Within GLLB-SC, LiC (Immm, no. 71) ((001) biaxial strain, ε$_{∥}$ = +2%, ε$_{⊥}$ = 0) (remark: doubtful) is found to have a hole effective mass (harmonic mean over directions) of 2.294 m0.
Within PBEsol, InAl4P5 (R3m) (+1% uniaxial strain along [0001]) is found to have a hole effective mass (harmonic mean over directions) of 0.359 m0, a ΔE vs. the undeformed cell of 0.902 meV per atom and a uniaxial normal stress (compression negative) of 1.375 GPa.
Within WC, cubic CaTiO3 (Pm-3m) (remark: doubtful) is found to have a hole effective mass (harmonic mean over directions) of 1.285 m0.
ordered Al$_{0.5}$Ga$_{1.5}$O$_{3}$ (R3, no. 146) (in the Sc$_{3}$AlO$_{6}$ lattice) was studied in PBEsol, where its hole effective mass (harmonic mean over directions) equals 1.631 m0.
ordered Zr$_{0.25}$Ti$_{0.75}$O$_{2}$ (Cm, no. 8) (+0.8% biaxial strain parallel to (100)) was studied in r²SCAN+D3(BJ)-ATM (remark: doubtful), where its hole effective mass (harmonic mean over directions) equals 3.880 m0.
Sn$_{2}$GeSiO$_{8}$ (P1, no. 1) was studied in PBEsol, where its hole effective mass (harmonic mean over directions) equals 1.454 m0 and its total energy with respect to the P2/m-ordered phase equals -13.38 meV per atom.
MoW$_{2}$O$_{9}$ (Cmmm, no. 65) (under uniaxial strain of -2% in the [010] direction) was studied in PBEsol (remark: doubtful: the gap is so narrow that the bands may be inverted), where its hole effective mass (harmonic mean over directions) equals 1.859 m0.
ordered Hf$_{0.5}$Ti$_{0.5}$S$_{2}$ (I$\bar{4}$m2, no. 119) was studied in LAK, where its hole effective mass (harmonic mean over directions) equals 0.976 m0.
Within MS2, Ti$_{2}$ZrHfO$_{8}$ (Cmm2, no. 35) is found to have a hole effective mass (harmonic mean over directions) of 2.262 m0.
Within PBE, ordered AgBr$_{0.5}$I$_{0.5}$ (C2/m, no. 12) ([010]–[100] shear strain: +1.2%) is found to have a hole effective mass (harmonic mean over directions) of 0.548 m0, a ΔE vs. the undeformed cell of 0.111 meV per atom and a τ$_{shear}$ of 0.110 GPa.
B$_{4}$N$_{3}$P (Cm, no. 8) (-0.75% biaxial strain parallel to (001)) was studied in r2SCAN, where its hole effective mass (harmonic mean over directions) equals 0.332 m0, its ΔE vs. the undeformed cell equals 1.932 meV per atom and its mean in-plane stress (negative in compression) equals -5.226 GPa.
Within r2SCAN, SnGe$_{2}$SeTe$_{2}$ (P3m1, no. 156) is found to have a hole effective mass (harmonic mean over directions) of 0.191 m0.
Within LDA, BeCdSi2P4 (I-4) is found to have a hole effective mass (harmonic mean over directions) of 0.298 m0.
ZrPbCO (P3m1, no. 156) was studied in rev-vdW-DF2, where its hole effective mass (harmonic mean over directions) equals 2.058 m0.
ordered InSe$_{0.75}$S$_{0.25}$ (P3m1, no. 156) (+1.5% biaxial strain parallel to (0001)) was studied in PBE+D3(BJ) (remark: doubtful: the gap is so narrow that the bands may be inverted), where its hole effective mass (harmonic mean over directions) equals 0.087 m0.
Within mBJ, Zn$_{3}$SeTe$_{2}$ (I$\bar{4}$m2, no. 119) (+2.4% axial strain along [001] at fixed cross-section) is found to have a hole effective mass (harmonic mean over directions) of 0.331 m0.
Within PBE, CaCO3 (Pnma) (+2.4% biaxial strain in the (001) plane, other dimensions held) (remark: doubtful) is found to have a hole effective mass (harmonic mean over directions) of 3.126 m0.
Mg$_{3}$PAs (Cmme, no. 67) was studied in r2SCAN, where its hole effective mass (harmonic mean over directions) equals 0.540 m0.
Within r2SCAN, Ga$_{5}$InN$_{6}$ (Cm, no. 8) is found to have a hole effective mass (harmonic mean over directions) of 0.462 m0.
spinel Al$_{2}$CdS$_{4}$ was studied in LDA, where its hole effective mass (harmonic mean over directions) equals 0.646 m0.
Within PBE, AlInO$_{3}$ (R32, no. 155) (remark: doubtful) is found to have a hole effective mass (harmonic mean over directions) of 1.869 m0.
Within PBE, LiBeAs (P4/nmm) (+1% uniaxial strain along [100]) is found to have a hole effective mass (harmonic mean over directions) of 0.288 m0.
TiSiO$_{4}$ (Pmn2$_{1}$, no. 31) was studied in r2SCAN, where its hole effective mass (harmonic mean over directions) equals 1.683 m0.
Within rev-vdW-DF2, GeBi2Te4 (R-3m) (-1% biaxial strain in the (0001) plane) is found to have a hole effective mass (harmonic mean over directions) of 0.095 m0.